Simulation summary

Crystal, System, Theory, Remark, Interatomic potential at 0.8 Å [eV], Interatomic potential at 0.9 Å [eV], Interatomic potential at 1 Å [eV], Interatomic potential at 1.1 Å [eV], Interatomic potential at 1.2 Å [eV], Interatomic potential at 1.3 Å [eV]
two-atom system of uncharged K and Mo in free space, "state: lowest found, energy reference: free atoms", scalar-relativistic MP2, not checked against measurements, 315.0, 194.1, 124.3, 81.99, 54.70, 37.02